DFT results

Calculations on Sc on Zr's site in monoclinic ZrO2 [P21/c] (net spin 1 μB at charge 0 and 0 μB at charge -1) with HISS (remark: the same atoms are lower as another defect; from an extrapolated curve; such barriers missed their lab check, and real ones can be far lower) yield a Marcus-theory energy barrier to electron capture, initial charge 0 of 2.17 eV.